Be4Se3O [P-43m] was studied in r²SCAN, where its static relative permittivity equals 10. Within EAM (force field), gamma-CuTi-type TiAg (sheared by +2.4% between the [100] and [001] axes) is found to have a lowest q = 0 optical phonon frequency ν_opt (minus sign if imaginary) of 82.67 cm⁻¹. Within optB86b-vdW, Mg2SiGePSb3 [P1] (remark: doubtful) is found to have a conduction-band effective mass of 0.37 m₀. Within r2SCAN+D3(BJ), the rubidium bismuth oxide RbBiO2 [C2/c] is found to have an E_form of -1.5 eV atom⁻¹.